| crystal | space group | functional | volume [Å³/atom] |
|---|---|---|---|
| trigonal Mo₅S₆ | P3̄1c | PET-OMat-S (machine-learned potential) | 15 |